Calculated properties

Within r²SCAN on PBEsol geometries, Mo65P35 in amorphous form (melt-quenched) (remark: a learned potential made the glass) is found to have a total DOS per atom at the Fermi energy of 0.63 states/(eV atom).
The reaction SiH2I2 → SiH2I* + I* on bare TiN(100) (1.16 nm² cell, gas at 10 Pa) was studied in transition-state theory on rev-vdW-DF2//r²SCAN+rVV10 (remark: this method missed its lab check on sticking probabilities; no saddle was found), where its log10 of the forward turnover frequency in s⁻¹ at 250 °C, neglecting the reverse reaction equals 4.1.